monoclinic O$_2$Zr, Ti–vacancy complex (TiZr–VO), net charge +2, at the O lattice position having 3 Zr atoms 2.05 to 2.16 Å away / r²SCAN / Bader charge of Zr (one atom 4.4 Å from the defect's centre) 2.66 e / Bader charge of O (one atom 5.3 Å from the defect's centre) -1.34 e / Bader charge of Zr (one atom 5.4 Å from the defect's centre) 2.67 e